Calculated properties

ordered CdS0.25Te0.625Se0.125 (space group #1) by SevenNet-l3i5 (machine-learned potential) -> compression modulus 38 GPa
ZrAuCu (space group #187) by EAM (force field) -> G_VRH 24.94 GPa, Hill-averaged Young's modulus 69.97 GPa, elastic modulus C11 151.9 GPa, elastic modulus C12 108.0 GPa, elastic modulus C13 89.71 GPa, elastic modulus C33 204.4 GPa
ramsdellite TiO2, at p = 10 GPa by GFN1-xTB (tight binding) (remark: without LO-TO splitting) -> highest Γ-point phonon frequency 799 cm^-1; vs experimental value: TiO2 (rutile, P42/mnm) at ambient pressure: highest zone-centre phonon = 826 cm⁻¹ (B2g, highest Raman-active mode)
TaW2MoP4 (space group #5) by PBEsol -> lowest Γ-point phonon frequency excluding acoustic modes (imaginary reported as negative) 122.1 cm^-1, electron-phonon coupling strength λ 0.353, 300 K electron mean free path 6.858 nm